compound & space group & system & theory & calculated electronic band gap [eV] \\
\hline
Ba3 S1 Se1 Te1 & P2/m & superlattice with a 1 + 1 repeat & LDA & 1.6 \\
Bi1 Ni1 Sb1 Sn1 & Pm & superlattice with a 1 + 1 repeat & PBEsol & 0.0 \\